## rhombohedral Bi (space group R-3m), (0001) surface, 11.6 Å film
PBE results
remark: doubtful: it includes the strain energy of another functional's geometry
γ_surf: 0.2 J/m^2
observed: Bi (phase not stated): mean surface energy = 0.55 J/m² (523 K, approximate value)

## CuSe2 (space group Pa-3), (001) surface, 12.1 Å film
PBEsol results
γ_surf: 0.3 J/m^2

## MgTiAgTl(110) surface (space group No. 216), film thickness 12.0 Å
r2SCAN results
γ_surf: 0.9 J/m^2

## CoNiSi2 (space group Pmc21), (010) surface, 5.8 Å film
PBEsol results
γ_surf: 3.3 J/m^2

## rock-salt lithium iodide(001) surface, film thickness 14.8 Å
LAK results
remark: doubtful: it includes the strain energy of another functional's geometry
γ_surf: 0.1 J/m^2

## MgZnO2 (space group R3m), (11-20) surface, 8.2 Å film
MACE-MPA-0 (machine-learned potential) results
γ_surf: 1.2 J/m^2

## lithium hydride(110) surface (space group No. 225), film thickness 4.2 Å
MACE-MPA-0 (machine-learned potential) results
γ_surf: 0.9 J/m^2

## CsFe2As2 (space group I4/mmm), (101) surface, 7.2 Å film
PBEsol results
γ_surf: 0.9 J/m^2

## InScAl2O6(010) surface (space group No. 14), film thickness 10.3 Å
MACE-MPA-0 (machine-learned potential) results
γ_surf: 0.8 J/m^2

## ilmenite NaSbO3 (space group R-3), (10-11) surface, 4.5 Å film
PET-MAD-S 1.6 (machine-learned potential) results
γ_surf: 1.0 J/m^2

## ZrPtSi2 (space group Pmn21), (100) surface, 8.1 Å film
r2SCAN results
remark: doubtful: it includes the strain energy of another functional's geometry
γ_surf: 1.2 J/m^2

## NaMo3Se3(0001) surface (space group No. 176), film thickness 8.9 Å
PW91 results
remark: doubtful: it includes the strain energy of another functional's geometry
γ_surf: 1.0 J/m^2